Simulation summary

Task: estimate the HLE17 result for Fe8 Pd1 Pt1 (space group #65).
Answer: electronic DOS in a window of about ±0.2 eV centered on the Fermi energy 0.646 states/eV per atom, spin polarization P close to the Fermi level -63.93 % and maximum local spin moment 2.857 Bohr magnetons

Q: What does PET-OMat-S (machine-learned potential) give for Ca1 Pb1 Sn4 (space group #71)?
A: The formation energy is -0.21 eV per atom.

Task: estimate the DFT-PBEsol result for Ca1 Cd3 O4 (space group #65).
Answer: formation energy -1.59 eV per atom

Q: What does DFT-r2SCAN give for arsenopyrite-type iridium dinitride?
A: The calculated band gap is 0.41 eV.

Task: estimate the DFT-r2SCAN result for La3Si4Sn2 (space group C2/m) (on the lattice of La3Ga4Sn2).
Answer: average nearest-neighbor distance 2.721 angstrom and ⟨dNN⟩ (Si site, 3-fold coordination) 2.544 angstrom

Q: What does BLYP give for Ge1 Mg6 O8 (space group #225) (under biaxial strain of -1.6% in the (001) plane)?
A: The directionally averaged hole effective mass (harmonic mean) is 1.322 m_e.

Q: What does AM05 give for Co1 Pb1 S2 (space group #129) (FM state)?
A: The electronic DOS in a window of about ±0.4 eV centered on the Fermi energy is 0.592 states/eV per atom.

Task: estimate the HSE06+D3 result for Cl (space group Pbca) (at 8 GPa).
Answer: calculated minimum direct band gap 3.397 eV and directionally averaged hole effective mass (harmonic mean) 1.698 m_e

Q: What does LAK give for Hf2Sn (space group P63/mmc) (remark: doubtful: it includes the strain energy of another functional's geometry)?
A: The formation energy is -0.17 eV per atom.

Q: What does PET-MAD-S 1.6 (machine-learned potential) give for CsIF6 (cesium hexafluoroiodate(V)) (space group #148)?
A: The bulk modulus is 14 GPa.

Task: estimate the DFT-HSE06 result for Sn2PtS6 (space group P-3m1).
Answer: calculated minimum direct band gap 2.376 eV

Task: estimate the PET-OMat-S (machine-learned potential) result for Al3 Cr1 O8 Zn2 (space group #166).
Answer: softest optical mode frequency at q = 0 (negative if unstable) 181.4 cm-1